* gas-phase ligand exchange between Rh(CH2CHCH2)(CO)2 and SiH2Cl2 to form RhCl(CO)2 and SiH2ClCH2CHCH2: transition-state theory with Eckart tunneling on ωB97M-V//ωB97X-D3(BJ) (remark: not checked against measurements) high-pressure-limit log₁₀(reaction efficiency per collision) at 100 °C -19.6, high-pressure-limit log₁₀(reaction efficiency per collision) at 200 °C -16.7, high-pressure-limit log₁₀(reaction efficiency per collision) at 300 °C -14.9, high-pressure-limit log₁₀(reaction efficiency per collision) at 400 °C -13.6
* gas-phase reaction SiCl(CH3)3 + CH3OH → Si(CH3)3(OCH3) + HCl: transition-state theory with Eckart tunneling on ωB97M-V//ωB97X-D3(BJ) (remark: this method missed its lab check on rates) high-pressure-limit log₁₀(reaction efficiency per collision) at 100 °C -18.4, high-pressure-limit log₁₀(reaction efficiency per collision) at 200 °C -15.6, high-pressure-limit log₁₀(reaction efficiency per collision) at 300 °C -13.9, high-pressure-limit log₁₀(reaction efficiency per collision) at 400 °C -12.6
* clean TiN(100), reaction [C2H5O]* + Ru(PhEt)(Et-chd) → [C2H5O]Ru(PhEt)* + Et-chd (Ru(PhEt)(Et-chd) = (1-ethyl-1,4-cyclohexadiene)(ethylbenzene)ruthenium) at a full inhibitor layer of ethanol (bound by EtOH → C2H5O* + ½ H2; 6.7 per nm²), supercell area 1.78 nm², p_gas = 10 Pa: transition-state theory on rev-vdW-DF2//r2SCAN+rVV10 (remark: not checked against measurements; from a constrained structure, not a true saddle; with estimated vibrations) base-10 logarithm of the reactive sticking coefficient, 250 °C -59.9
* clean Mo(110), reaction MeSH → CH3S* + H* (MeSH = methanethiol), supercell area 1.12 nm², p_gas = 10 Pa: transition-state theory on rev-vdW-DF2//r2SCAN+rVV10 (remark: this method missed its lab check on sticking probabilities; an upper limit; no saddle was found) base-10 logarithm of the reactive sticking coefficient, 250 °C 0.0
* a-TiO2 with a surface OH coverage of 4.1 per nm², reaction [C2H5O]* + HfCl4 → Cl* + [C2H5O]HfCl3 at a full inhibitor layer of ethanol (bound by EtOH + OH* → C2H5O* + H2O; 4.1 per nm²), supercell area 1.46 nm², p_gas = 10 Pa: transition-state theory on ωB97M-V//r2SCAN+rVV10 (remark: not checked against measurements; a higher saddle may lie on the way; no saddle was found; one patch of a glass that a learned potential made; the products lie above the transition state; with estimated vibrations) base-10 logarithm of the reactive sticking coefficient, 250 °C 0.0
* gas-phase ligand exchange TiCpCl3 + AlH3 → TiHCpCl2 + AlH2Cl: transition-state theory with Eckart tunneling on ωB97M-V//ωB97X-D3(BJ) (remark: not checked against measurements; in ωB97M-V at 300 °C it's limited by collisions, so only an upper bound; overstated, as the saddle lies below the reactants) high-pressure-limit log₁₀(reaction efficiency per collision) at 100 °C 0.0, high-pressure-limit log₁₀(reaction efficiency per collision) at 200 °C 0.0, high-pressure-limit log₁₀(reaction efficiency per collision) at 300 °C 0.0, high-pressure-limit log₁₀(reaction efficiency per collision) at 400 °C -0.3
* gas-phase reaction RuO4 + Si(OOH)(OSiH3)3 → RuO3(OOSi(OSiH3)3)(OH), second reactant: a molecular model of a hydroperoxide; surface modeled: silica: transition-state theory with Eckart tunneling on ωB97M-V//ωB97X-D3(BJ) (remark: not checked against measurements) high-pressure-limit log₁₀(reaction efficiency per collision) at 100 °C -20.1, high-pressure-limit log₁₀(reaction efficiency per collision) at 200 °C -17.2, high-pressure-limit log₁₀(reaction efficiency per collision) at 300 °C -15.3, high-pressure-limit log₁₀(reaction efficiency per collision) at 400 °C -14.0
* amorphous MoO3 slab with a surface OH density of 4.1 per nm², modeling the native oxide on molybdenum, reaction O-H* + SiMe3(NMe2) → O-SiMe3* + HNMe2 (SiMe3(NMe2) = (dimethylamino)trimethylsilane), supercell area 1.46 nm², p_gas = 10 Pa: transition-state theory on r2SCAN+rVV10 (remark: this method missed its lab check on sticking probabilities; a lower, reacted state exists; from a constrained structure, not a true saddle; one patch of a glass that a learned potential made; with estimated vibrations) base-10 logarithm of the reactive sticking coefficient, 250 °C -2.5
* clean (001) surface of C54-type TiSi2, reaction Ru(chd)(CO)3 → C9H7O3Ru* + H* (by C-H scission; Ru(chd)(CO)3 = tricarbonyl(1,3-cyclohexadiene)ruthenium), supercell area 1.57 nm², p_gas = 10 Pa: transition-state theory on optB88-vdW//r2SCAN+rVV10 (remark: r2SCAN+rVV10 missed its lab check on sticking probabilities; the slab has a lower form; with estimated vibrations) base-10 logarithm of the reactive sticking coefficient, 250 °C 0.0
* clean Ru(0001), reaction MoO2Cl2 → MoO2Cl* + Cl* at a full inhibitor layer of aniline (bound by aniline → C6H6N* + ½ H2; 1.9 per nm²), supercell area 1.57 nm², p_gas = 10 Pa: transition-state theory on optB88-vdW//r2SCAN+rVV10 (remark: not checked against measurements; an upper limit; with estimated vibrations) base-10 logarithm of the reactive sticking coefficient, 400 °C 0.0
* the gas-phase abstraction Ru(dmbd)(CO)3 + NH2 → Ru(CH3C(CH2)C(CH2)CH2)(CO)3 + NH3, dmbd: 2,3-dimethylbutadiene: transition-state theory with Eckart tunneling on ωB97M-V//ωB97X-D3(BJ) (remark: not checked against measurements) high-pressure-limit log₁₀(reaction efficiency per collision) at 100 °C -7.4, high-pressure-limit log₁₀(reaction efficiency per collision) at 200 °C -6.9, high-pressure-limit log₁₀(reaction efficiency per collision) at 300 °C -6.5, high-pressure-limit log₁₀(reaction efficiency per collision) at 400 °C -6.2
* the gas-phase oxygen transfer MoO2I2 + CO → MoOI2 + CO2: transition-state theory with Eckart tunneling on ωB97M-V//ωB97X-D3(BJ) (remark: this method missed its lab check on rates; needs a change of spin, so may be far slower) log10 of the fraction of collisions leading to reaction at 100 °C (singlet path, high-pressure limit) -22.4, log10 of the fraction of collisions leading to reaction at 200 °C (singlet path, high-pressure limit) -18.6, log10 of the fraction of collisions leading to reaction at 300 °C (singlet path, high-pressure limit) -16.2, log10 of the fraction of collisions leading to reaction at 400 °C (singlet path, high-pressure limit) -14.4
* the gas-phase oxidative addition Rh(hfac)(CO) + NH3 → RhH(hfac)(NH2)(CO), hfac: hexafluoroacetylacetonate: transition-state theory with Eckart tunneling on ωB97M-V//ωB97X-D3(BJ) (remark: this method missed its lab check on rates; may be far slower at low pressure; the pair may be trapped as a complex) high-pressure-limit log₁₀(reaction efficiency per collision) at 100 °C -5.3, high-pressure-limit log₁₀(reaction efficiency per collision) at 200 °C -5.3, high-pressure-limit log₁₀(reaction efficiency per collision) at 300 °C -5.2, high-pressure-limit log₁₀(reaction efficiency per collision) at 400 °C -5.2
* bare W(110), reaction CF3C2H4SH → C3H4F3S* + H* (by S-H scission), 1.13 nm² cell, gas at 10 Pa: transition-state theory on r2SCAN+rVV10 (remark: this method missed its lab check on sticking probabilities; an upper limit; no saddle was found) base-10 logarithm of the reactive sticking coefficient, 250 °C 0.0
* gas-phase reaction Ru(cyclo[CHCHCHCHN])(EtCp) + Si(OH)4 → Ru(cyclo[CHCHCHCHN])(OSi(OH)3) + EtCpH, second reactant: a molecular model of a silanol, in a model with no Si-H; surface modeled: silica; EtCpH: 1-ethylcyclopentadiene: transition-state theory with Eckart tunneling on ωB97M-V//ωB97X-D3(BJ) (remark: not checked against measurements) high-pressure-limit log₁₀(reaction efficiency per collision) at 100 °C -31.8, high-pressure-limit log₁₀(reaction efficiency per collision) at 200 °C -26.2, high-pressure-limit log₁₀(reaction efficiency per collision) at 300 °C -22.8, high-pressure-limit log₁₀(reaction efficiency per collision) at 400 °C -20.4
* gas-phase ligand exchange between ZrCl4 and SiH(CH3)3 to form ZrHCl3 and SiCl(CH3)3: transition-state theory with Eckart tunneling on ωB97M-V//ωB97X-D3(BJ) (remark: not checked against measurements) high-pressure-limit log₁₀(reaction efficiency per collision) at 100 °C -17.9, high-pressure-limit log₁₀(reaction efficiency per collision) at 200 °C -15.2, high-pressure-limit log₁₀(reaction efficiency per collision) at 300 °C -13.5, high-pressure-limit log₁₀(reaction efficiency per collision) at 400 °C -12.3